We ran r2SCAN+rVV10 on the neutral point defect Zr(Ni) in D019 ZrNi₃ (24-atom host supercell, Ni-rich regime) (remark: doubtful: it includes the strain energy of another functional's geometry) and found that its defect formation enthalpy ΔHf is 3.84 eV.
When Cd₃SeTe₂(100) surface in I-4m2, no. 119 (9.0 Å thick film) is calculated with DFT-HSE06, the E_vac − E_CBM is 3.70 eV.
We ran DFT (LDA) on the point defect B(C) (site 4 of 4) in SnSi₅C₄Ge₂ in P3m1, no. 156 (1 out of 12) and found that its DOS near EF (about ±0.4 eV) is 0.138 states/eV per atom.
When the point defect Cl(O) (next to 3 Mg and 2 Zn) in MgZnO₂ in P-6m2, no. 187 (1 out of 16) is calculated with DFT (LDA) (remark: doubtful: it includes the strain energy of another functional's geometry), the substitutional energy is 4.76 eV.
We ran DFT-PBE on a neutral Ga interstitial in GaAl6PAs6 in Imm2 (28-atom cell) and found that its maximum host-atom displacement is 1.703 Å.
When CaSi₂ in Fddd, no. 70 is calculated with SCAN (remark: doubtful), the DOS near EF (about ±0.4 eV) is 0.248 states/eV per atom.
When KFeCl₃(001) surface in Pnma, no. 62 (14.2 Å thick film) is calculated with DFT-PBEsol, the maximum atom-resolved spin moment is 3.417 μB.
We ran DFT-PBEsol on IrPtGeSi(010) surface in P2₁/m, no. 11 (7.2 Å thick film) and found that its surface energy σ is 1.91 J/m2.
When Si5GeC6 in P31m is calculated with WC, the calculated band-gap energy is 0.57 eV.
We ran DFT-PBEsol on TaHf₂NbSi₄ in Pmmm, no. 47 and found that its DOS near EF (about ±0.4 eV) is 0.491 states/eV per atom.
We ran DFT-HSE06 on a sheet of CrNbSe4 in Pmn21 (2 layers) and found that its calculated band-gap energy is 0.00 eV.
We ran DFT-PBE on the point defect N(O) (3-fold site) in SnSiO₄ in Cmmm, no. 65 (1 out of 16) and found that its M_tot per cell is 1 μB and its maximum atom-resolved spin moment is 0.507 μB.
We ran revPBE on L12 CuPt₃ and found that its B0 is 203 GPa.
When AlN(110) surface in F-43m, no. 216 (10.9 Å thick film) is calculated with SCAN, the E_vac − E_CBM is 2.84 eV. In experiments on AlN (P63mc), the electron affinity is 1.9 eV.
When RuAl₂(100) surface in I4/mmm, no. 139 (6.3 Å thick film) is calculated with DFT-PBE, the surface energy σ is 2.37 J/m2.
We ran DFT-r2SCAN on Mg2Cd2HgTeSe4 in C2 and found that its shortest interatomic contact is 2.570 Å.
We ran PET-MAD-S 1.6 (machine-learned potential) on the neutral point defect Ge(Si) (next to 2 C) in Si₃CGe₂ in I-4m2, no. 119 (30-atom cell, μi = μi(pure element)) and found that its defect formation enthalpy ΔHf is 0.29 eV.
We ran GFN1-xTB (tight binding) on InGa₂P₂As in Imm2, no. 44 and found that its B0 is 68 GPa.
When Pb₅S₄Te(110) surface in I4/m, no. 87 (13.4 Å thick film) is calculated with DFT-PBE, the E_vac − E_VBM is 4.28 eV.
When the neutral point defect V(Sc) (site 2 of 2) in Sc₄AlInN₆ in C2/m, no. 12 (48-atom supercell) is calculated with DFT-r2SCAN, the average outward relaxation of the first-neighbor shell around the defect is 0.154 Å and the maximum host-atom displacement is 0.199 Å.
We ran MACE-MPA-0 (machine-learned potential) on HfV₂TiO₈ in Pmmm, no. 47 and found that its B0 is 206 GPa.
We ran HSEsol on Sb substituting for Si in Sn3SiGe4 in P3m1 (1 in 4) and found that its calculated ε(lowest unoccupied) − ε(highest occupied) is 0.000 eV.
When MgZnTe₂(11-20) surface in R3m, no. 160 (8.8 Å thick film) is calculated with DFT (LDA) (remark: doubtful: it includes the strain energy of another functional's geometry), the surface energy σ is 0.39 J/m2.
We ran DFT-r2SCAN on the (010) surface of CuGaSSe in Cc (7.8 Å film) (remark: doubtful: it includes the strain energy of another functional's geometry) and found that its surface energy σ is 0.46 J/m2.